First-principles data

Fe3Sn4V3 (C2/m)
functional: DFT (r2SCAN)
formation energy: 0.00 eV atom⁻¹

Au2BaNbS4 (P2_1)
functional: DFT (r2SCAN)
formation energy: -1.11 eV atom⁻¹

Co2Te3 (C2/m)
functional: r2SCAN+rVV10
formation energy: -0.04 eV atom⁻¹

AgCo2O4 (C2/m)
functional: r2SCAN+U
formation energy: -0.93 eV atom⁻¹

CaGe2InRu (P2_1/m), treated as non-magnetic
functional: DFT (r2SCAN)
formation energy: -0.42 eV atom⁻¹

BiCuSb2 (P-3)
functional: r2SCAN+rVV10
formation energy: 0.04 eV atom⁻¹

vanadium monohydride (VH) (I-4m2), treated as non-magnetic
functional: DFT (r2SCAN)
formation energy: -0.23 eV atom⁻¹

As2AuInNa2 (P2_1/m)
functional: r2SCAN+rVV10
formation energy: -0.41 eV atom⁻¹

As2C3Hf4V (P-3m1)
functional: DFT-PBEsol
formation energy: -0.93 eV atom⁻¹

BiCo2GaO5 (P21/c)
functional: r2SCAN+U+rVV10
formation energy: -1.50 eV atom⁻¹

Au3TaSe4 (P-43m)
functional: r2SCAN+rVV10
formation energy: -0.29 eV atom⁻¹

MnMo2W2 (P4/nmm)
functional: DFT (r2SCAN)
formation energy: 0.01 eV atom⁻¹

BiCs4Cu6F22Sb (Cm)
functional: r2SCAN+U
formation energy: -2.33 eV atom⁻¹

N2O7V (P2_1/c)
functional: r2SCAN+U+rVV10
formation energy: -0.94 eV atom⁻¹

CoGe2Ni2 (C2/m)
functional: DFT (r2SCAN)
formation energy: -0.18 eV atom⁻¹

LiMn2Pd3 (P2/m)
functional: DFT (r2SCAN)
formation energy: -0.50 eV atom⁻¹

Fe2Co3Si (P-3m1)
functional: DFT (r2SCAN)
formation energy: -0.34 eV atom⁻¹

ditungsten trinitride (W2N3) (P6_322)
functional: DFT (r2SCAN)
formation energy: -0.56 eV atom⁻¹

N8Sc3Ti5 (R-3m)
functional: DFT (r2SCAN)
formation energy: -2.03 eV atom⁻¹

CoMnSe3 (P1)
functional: r2SCAN+rVV10
formation energy: -0.52 eV atom⁻¹

AsGaO6Ti (P321)
functional: r2SCAN+rVV10
formation energy: -2.28 eV atom⁻¹

N6Ti3W (Fdd2)
functional: DFT (r2SCAN)
formation energy: -1.15 eV atom⁻¹

Li5BiO (P212121)
functional: DFT (r2SCAN)
formation energy: -1.18 eV atom⁻¹

CuNi4Se5 (R3m)
functional: r2SCAN+rVV10
formation energy: -0.30 eV atom⁻¹

Cu3O4 (P2_1/c)
functional: r2SCAN+U+rVV10
formation energy: -0.56 eV atom⁻¹

GdLaO2 (R-3m)
functional: DFT (r2SCAN)
formation energy: -3.07 eV atom⁻¹

Hg2CuTi-type Mn2NiSb
functional: DFT (r2SCAN)
formation energy: -0.06 eV atom⁻¹

YPt2B2C (I4/mmm)
functional: DFT (r2SCAN)
formation energy: -0.70 eV atom⁻¹

CoMn2Ni2Si (C2/m)
functional: DFT (r2SCAN)
formation energy: -0.34 eV atom⁻¹

Co2NbTe6 (P6_3/mmc)
functional: DFT (r2SCAN)
formation energy: -0.28 eV atom⁻¹

Ir3Ni4SeTa2 (Immm)
functional: r2SCAN+rVV10
formation energy: -0.50 eV atom⁻¹

Sb3Si2 (P-1)
functional: r2SCAN+rVV10
formation energy: 0.06 eV atom⁻¹